Computed values

According to r2SCAN+SOC, AlTa8 [I4/mmm] (biaxially strained by -0.5% in the (001) plane) has an electronic DOS in a window of about ±0.2 eV centered on the Fermi energy of 0.967 states/eV per atom, an E_strained − E_unstrained of 0.475 meV/atom and a mean biaxial stress (tension positive) of -1.056 GPa.

At the r²SCAN level, Y2FeZnC [P4/mmm] (+2.4% uniaxial strain along [110]) shows an electronic DOS in a window of about ±0.2 eV centered on the Fermi energy of 0.409 states/eV per atom, an E_strained − E_unstrained of 3.637 meV/atom and a σ (uniaxial, tension positive) of 2.734 GPa.

According to revTPSS, ordered TiTa0.5Nb0.5Ge [P-4m2] (at the lattice parameters of Sc2TaNbGe2) has an electronic DOS in a window of about ±0.2 eV centered on the Fermi energy of 0.683 states/eV per atom.

At the r2SCAN+SOC level, Mo5Nb3 [Fmmm] shows an electronic DOS in a window of about ±0.2 eV centered on the Fermi energy of 0.474 states/eV per atom.

At the r²SCAN level, Ir3Ga2Al [P4/mmm] (+1.5% biaxial strain in the (001) plane) (remark: doubtful: the average over energy may be far from the value at the Fermi level itself, and can even change the other way) shows an electronic DOS in a window of about ±0.2 eV centered on the Fermi energy of 0.473 states/eV per atom.

At the WC level, ordered InAs0.4Sb0.6 [R3m] shows an electronic DOS in a window of about ±0.2 eV centered on the Fermi energy of 0.045 states/eV per atom.

At the r2SCAN+rVV10 level, Se2Te2TiW [P3m1] (at the lattice parameters of NbWSe2Te2) shows an electronic DOS in a window of about ±0.2 eV centered on the Fermi energy of 0.239 states/eV per atom.

At the r2SCAN+D3(BJ) level, ZrSnS2Te2 [P3m1] (+1.5% uniaxial strain along [11-20]) shows an electronic DOS in a window of about ±0.2 eV centered on the Fermi energy of 0.147 states/eV per atom, an E_strained − E_unstrained of 1.320 meV/atom and a σ (uniaxial, tension positive) of 1.067 GPa.

According to r²SCAN, Pd5Ru [P-62m] (remark: doubtful: two programs disagree under PBEsol) has an electronic DOS in a window of about ±0.2 eV centered on the Fermi energy of 1.841 states/eV per atom.

At the rVV10 level, SSi [Cmc2_1] (biaxially strained by +1% in the (010) plane) shows an electronic DOS in a window of about ±0.2 eV centered on the Fermi energy of 0.026 states/eV per atom, an E_strained − E_unstrained of 1.678 meV/atom and a mean biaxial stress (tension positive) of 1.150 GPa.

According to HSE12+SOC, Cd4GaZn [P4/mmm] has an electronic DOS in a window of about ±0.2 eV centered on the Fermi energy of 0.279 states/eV per atom.

At the r²SCAN level, C40 Si2V (biaxially strained by -1% in the (11-20) plane) shows an electronic DOS in a window of about ±0.2 eV centered on the Fermi energy of 0.530 states/eV per atom, an E_strained − E_unstrained of 3.939 meV/atom and a mean biaxial stress (tension positive) of -5.226 GPa.

According to optB88-vdW, TiIr2Cu [P4/mmm] has an electronic DOS in a window of about ±0.2 eV centered on the Fermi energy of 0.858 states/eV per atom and a Fermi velocity averaged over the Fermi surface of 2.929 10⁵ m/s.

According to DFT-LDA, Sc3Si [P6_3/mmc] has an electronic DOS in a window of about ±0.2 eV centered on the Fermi energy of 1.576 states/eV per atom.

At the optB86b-vdW level, Ga3MnRu4 [R-3m] (remark: not the ground state) shows an electronic DOS in a window of about ±0.2 eV centered on the Fermi energy of 0.744 states/eV per atom, an electron spin polarization in an energy window around EF of 23.41 % and a largest on-site spin moment of 2.573 μB.

At the AM05 level, ε-Co3N (biaxially strained by -1.5% in the (11-20) plane) shows an electronic DOS in a window of about ±0.2 eV centered on the Fermi energy of 1.217 states/eV per atom, an electron spin polarization in an energy window around EF of -40.76 % and a largest on-site spin moment of 0.821 μB.